Simulation summary

According to RPBE-D3(0) on r2SCAN+rVV10 geometries, one H2 molecule on free-standing monolayer 1H-MoS2 with a hole of one ring (three Mo and three S columns) (chemisorbed) (remark: one such state, which may not be the lowest) has a size of the largest atomic moment that opposes the main one (in its PAW sphere) of 0.23 μB and a size of the largest atomic moment (in its PAW sphere) of 0.23 μB.